Computed values

Calculations on breakdown of Ru(CH2CHCHCH2)(CO)3* into Ru(CH2CHCHCH2)(CO)2* and CO* on an Ru(0001) surface carrying a preadsorbed O layer of 10.1 atoms per nm² (1.59 nm² cell) with r2SCAN+rVV10//rev-vdW-DF2 (remark: the same calculation in rev-vdW-DF2 missed its lab check on clean surfaces' barriers; the barrier may be too high, as the path starts above the reactants' lowest state; the saddle has no imaginary mode on a rigid slab; it binds differently on the clean surface) yield a ΔETS relative to the clean surface (gas-phase reference for both) of 2.39 eV.
Calculations on the reaction Rh(C2H4)2(acac)* → Rh(C2H4)2* + acac* on Rh(211) precovered with 5.6 Al per nm² (1.78 nm² cell, acac: acetylacetonate) with optB88-vdW//rev-vdW-DF2 (remark: the same calculation in rev-vdW-DF2 missed its lab check on clean surfaces' barriers; it binds differently on the clean surface) yield a ΔETS relative to the clean surface (gas-phase reference for both) of -0.33 eV.